With HSE, we obtain for the Fe(Si) defect in silicon (charge +1, spin 3/2, about Cs symmetry, nucleus: Si with 4 Si at 2.35 to 2.38 Å, 3.92 Å from the atom with the most spin) (remark: not fully relaxed; may be spin-contaminated; not a gapped ground state in this method; sensitive to the k-mesh; the isotropic part lacks core polarization) an isotropic part of the ²⁹Si hyperfine tensor of -6.12 MHz and an A_dip(²⁹Si) (A∥ = A_iso + 2A_dip) of -0.67 MHz. Calculations on C on O's site in alpha-quartz SiO2 [P3221] (charge +1, spin 1/2, about C1 symmetry, nucleus: Si with 4 O at 1.59 to 1.67 Å, 2.84 Å from the atom with the most spin) with HSE (remark: this charge is never the stable one; the isotropic part lacks core polarization) yield an isotropic part of the ²⁹Si hyperfine tensor of 4.19 MHz and an A_dip(²⁹Si) (A∥ = A_iso + 2A_dip) of 0.70 MHz. With HSE, we obtain for Oᵢ-Oᵢ in 4H-silicon carbide (4H polytype, charge +1, spin 1/2, about Cs symmetry, nucleus: Si with 1 O at 1.71 Å and 3 C at 1.84 to 1.86 Å, 2.53 Å from the atom with the most spin) (remark: this charge is never the stable one; the isotropic part lacks core polarization) an isotropic part of the ²⁹Si hyperfine tensor of -30.3 MHz and an A_dip(²⁹Si) (A∥ = A_iso + 2A_dip) of -0.90 MHz. Calculations on the C(Si) defect in beta-silicon nitride [No. 176] (charge +1, spin 1/2, about Cs symmetry, nucleus: Si with 4 N at 1.73 Å, 1.73 Å from the atom with the most spin) with HSE (remark: the isotropic part lacks core polarization) yield an isotropic part of the ²⁹Si hyperfine tensor of 32.0 MHz and an A_dip(²⁹Si) (A∥ = A_iso + 2A_dip) of 0.52 MHz. With DD-PBE0 on HSE06 geometries, we obtain for V(Ge)-V(Si) in zinc blende Si₀.₅Ge₀.₅ [No. 216] (an ordered alloy, charge -3, spin 1/2, about C1 symmetry, nucleus: Si with 3 Ge at 2.48 to 2.60 Å and 1 Si at 2.80 Å, 4.29 Å from the atom with the most spin) (remark: sensitive to the k-mesh; rough, as it's sensitive to the k-mesh; the isotropic part lacks core polarization) an isotropic part of the ²⁹Si hyperfine tensor of 23.4 MHz and an A_dip(²⁹Si) (A∥ = A_iso + 2A_dip) of -1.21 MHz. With DD-PBE0 on HSE06 geometries, we obtain for C on N's site next to a vacancy of N in Si2N2O [Cmc21] (charge +3, spin 1/2, about C1 symmetry, nucleus: Si with 1 O at 1.61 Å, 2 N at 1.71 to 1.72 Å and 1 C at 1.81 Å, 1.81 Å from the atom with the most spin) (remark: the isotropic part lacks core polarization) an isotropic part of the ²⁹Si hyperfine tensor of 31.6 MHz and an A_dip(²⁹Si) (A∥ = A_iso + 2A_dip) of -0.99 MHz.